First-principles data

We ran DFT-LDA on Cl replacing S (ClS) (next to 2 Hf and 1 Zr) in a sheet of Hf1 S6 Ti1 Zr1 (8.33% Cl doping) (remark: doubtful) and found that its work function φ is 5.57 eV.